| Compound | Space group | Case | Theory | Remark | Result |
|---|---|---|---|---|---|
| YSc2N3 | P-3m1 | +1% biaxial strain in the (0001) plane, other dimensions held | LDA (VWN) | - | density of states within about 0.4 eV of the Fermi level 0.042 states/eV per atom |
| TiTa2V5C4 | P3m1 | -4.5% biaxial strain in the (0001) plane, other dimensions held | PBEsol | - | density of states within about 0.4 eV of the Fermi level 0.556 states/eV per atom; energy relative to the unstrained cell 95.53 meV/atom; mean in-plane stress, positive in tension -32.38 GPa |
| Ge4Si5C3 | P3m1 | at 6 GPa | LDA | doubtful | density of states within about 0.4 eV of the Fermi level 0.132 states/eV per atom |
| TaMnFe | Amm2 | - | r2SCAN | - | density of states within about 0.4 eV of the Fermi level 0.930 states/eV per atom; spin polarisation near the Fermi level 22.79 %; largest spin moment on one atom 1.984 μB |
| TiV2NbO8 | Pmmm | - | SCAN | - | density of states within about 0.4 eV of the Fermi level 0.318 states/eV per atom; spin polarisation near the Fermi level 80.22 %; largest spin moment on one atom 1.396 μB |
| Ti4TaW3C4 | Cm | +3% biaxial strain in the (001) plane, other dimensions held | PBEsol | - | density of states within about 0.4 eV of the Fermi level 0.707 states/eV per atom; energy relative to the unstrained cell 33.21 meV/atom; mean in-plane stress, positive in tension 13.17 GPa |
| Mo6SbSe8 | R-3 | on the lattice of Mo6SbS8 | r2SCAN | - | density of states within about 0.4 eV of the Fermi level 0.328 states/eV per atom |
| Hf3Mo3C2N4 | P3m1 | -0.75% biaxial strain in the (11-20) plane | revPBE | - | density of states within about 0.4 eV of the Fermi level 0.398 states/eV per atom |
| RhCo11 | Pmm2 | at 20 GPa | LDA | - | density of states within about 0.4 eV of the Fermi level 1.291 states/eV per atom; spin polarisation near the Fermi level 2.42 %; largest spin moment on one atom 1.536 μB |
| WMo2ReTe8 | Pmm2 | - | LDA | - | density of states within about 0.4 eV of the Fermi level 0.236 states/eV per atom |
| IrCo2Cu2Al10 | P4mm | +2% biaxial strain in the (001) plane | RPBE | - | density of states within about 0.4 eV of the Fermi level 0.454 states/eV per atom; energy relative to the unstrained cell 6.363 meV/atom; mean in-plane stress, positive in tension 3.219 GPa |
| W3O8 | Cmmm | +0.75% biaxial strain in the (001) plane | AM05 | - | density of states within about 0.4 eV of the Fermi level 0.319 states/eV per atom; energy relative to the unstrained cell 3.051 meV/atom; mean in-plane stress, positive in tension 5.305 GPa |
| CoNi2GeSi2 | Pmm2 | at 4 GPa | r2SCAN+SOC | - | density of states within about 0.4 eV of the Fermi level 0.316 states/eV per atom |
| NbVReWS8 | Pmm2 | - | PBE | - | density of states within about 0.4 eV of the Fermi level 0.505 states/eV per atom |
| Mn2CoNi | Pmmm | -2% biaxial strain in the (001) plane | PBEsol | - | density of states within about 0.4 eV of the Fermi level 1.246 states/eV per atom; largest spin moment on one atom 1.927 μB; energy relative to the unstrained cell 13.25 meV/atom; mean in-plane stress, positive in tension -10.23 GPa |
| TaMo3S8 | Imm2 | -0.5% uniaxial strain along [001] | GFN1-xTB (tight binding) | - | density of states within about 0.4 eV of the Fermi level 0.296 states/eV per atom; energy relative to the unstrained cell 0.206 meV/atom; uniaxial stress, positive in tension -0.736 GPa |
| Ga2AlN2As | P3m1 | - | WC | - | density of states within about 0.4 eV of the Fermi level 0.123 states/eV per atom |
| RuCoSn8 | I-4c2 | - | rev-vdW-DF2 | - | density of states within about 0.4 eV of the Fermi level 0.449 states/eV per atom |
| AlB5N3P3 | Amm2 | at 3 GPa | r2SCAN+rVV10 | doubtful | density of states within about 0.4 eV of the Fermi level 0.124 states/eV per atom |
| Hf5ZrN6 | P2/m | +3.38% shear strain between [010] and [001] | SCAN | - | density of states within about 0.4 eV of the Fermi level 0.281 states/eV per atom |
| Ba2YCu3O8 | P4/mmm | - | AM05 | - | density of states within about 0.4 eV of the Fermi level 0.525 states/eV per atom |
| ZrPtSi | P4_222 | - | LDA | - | density of states within about 0.4 eV of the Fermi level 0.692 states/eV per atom |
| NbWMo2Se8 | P-6m2 | - | LDA | - | density of states within about 0.4 eV of the Fermi level 0.233 states/eV per atom |
| ZrCo6Ge3Si3 | P-6m2 | - | r2SCAN | - | density of states within about 0.4 eV of the Fermi level 0.563 states/eV per atom |
| Pb6C5Ge | P3m1 | - | r2SCAN+rVV10 | - | density of states within about 0.4 eV of the Fermi level 0.233 states/eV per atom |
| TaWMo2Si8 | Cmm2 | - | LDA | - | density of states within about 0.4 eV of the Fermi level 0.240 states/eV per atom |
| Zr6CoAlSb | P-6 | - | PBEsol | - | density of states within about 0.4 eV of the Fermi level 0.982 states/eV per atom |
| NbZr3O8 | I4/mmm | at 3 GPa | PBE | - | density of states within about 0.4 eV of the Fermi level 0.336 states/eV per atom |
| AlB2As3 | P3m1 | +1.6% biaxial strain in the (0001) plane | r2SCAN+rVV10 | - | density of states within about 0.4 eV of the Fermi level 0.199 states/eV per atom; energy relative to the unstrained cell 8.422 meV/atom; mean in-plane stress, positive in tension 4.718 GPa |
| Fe2PtNi5 | Pmm2 | +2% uniaxial strain along [001] | PBEsol | - | density of states within about 0.4 eV of the Fermi level 0.910 states/eV per atom; spin polarisation near the Fermi level -54.83 %; largest spin moment on one atom 2.915 μB; energy relative to the unstrained cell 2.541 meV/atom; uniaxial stress, positive in tension 3.659 GPa |
| Ta5TiC3Si3 | Cm | -0.75% biaxial strain in the (001) plane | PBEsol | - | density of states within about 0.4 eV of the Fermi level 0.423 states/eV per atom; energy relative to the unstrained cell 1.559 meV/atom; mean in-plane stress, positive in tension -2.438 GPa |
| SnVS4 | P-3m1 | - | PBE+D3(BJ) | - | density of states within about 0.4 eV of the Fermi level 0.399 states/eV per atom; spin polarisation near the Fermi level -22.67 %; largest spin moment on one atom 0.636 μB |